With r2SCAN+rVV10 with HSE06 band edges, we obtain for a film of Ta2C(10-10) on ZnSnSb2(101) (remark: this method failed a lab check: a barrier's change between two metals on one substrate) an electron barrier of 0.33 eV and a hole barrier of 0.04 eV.